{"formula": "ordered In₀.₂₅Ga₀.₅Al₀.₂₅Se", "sg": "No. 156", "case": "+2% biaxial strain in the (0001) plane", "xc": "PET-MAD-S 1.6+D3(BJ) (machine-learned potential)", "volume per atom [A^3/atom]": 26}